DFT results

r2SCAN+rVV10 with HSE06 band edges run on monoclinic Al2O3(100) on tetragonal HfO2(001) finished: valence band discontinuity ΔEv (positive if higher in Al2O3) = 1.15 eV, conduction band discontinuity ΔEc (positive if higher in Al2O3) = 1.49 eV
DFT (r2SCAN) run on TlS (Fm-3m), (3 3 1) slab finished: surface energy γ = 0.17 J/m^2
r2SCAN+rVV10 run on Ru(10-11) on an AlN(11-20) substrate (remark: this method failed a lab check: work of separation) finished: separation work = 2.75 J/m^2
r2SCAN+rVV10 run on NaBr(100) on a BaHfN2(001) substrate finished: separation work = 0.627 J/m^2, shortest nearest-neighbour distance across the interface = 2.83 Å, interface dipole (ID) = 1.97 eV